Calculated properties

Q: What does DD-RSH-CAM give for magnesium-site ruthenium in cubic CdMg3Te4 [P-43m] (ordered phase of the alloy)?
A: The shortest Ru–Te bond length, q = -1 is 2.77 Å and the Ru displacement from the ideal lattice site, charge state -1 is 0.00 Å.